First-principles data

| Crystal | Space group | Case | Functional | Density of states N(E) averaged over approximately E<sub>F</sub> ± 0.4 eV [states/eV per atom] |
|---|---|---|---|---|
| Ca<sub>2</sub>Pt<sub>2</sub>In<sub>3</sub>Sn | Cm | Zr incorporated on the Ca sublattice (Zr<sub>Ca</sub>) (next to 8 In, 3 Pt and 2 Sn), 1 out of 8 | vdW-DF3-opt2 | 0.387 |